Calculated properties

Formula; Space group; Method; Remark; Result
tetragonal Co3Pt4Cu; P4/mmm; EAM (force field); without LO-TO splitting; highest optical phonon frequency at Γ 245 cm^-1
tetragonal Sn4GeSe5; I4; DFT-PBEsol; -; heat of formation -0.40 eV/atom
rhombohedral InZrN2; R-3m; RPA@r2SCAN; -; ΔE relative to the P4/mmm configuration 33.41 meV per atom
tetragonal FeRh2Al3; P4/mmm; SCAN; doubtful: it includes the strain energy of another functional's geometry; heat of formation -0.98 eV/atom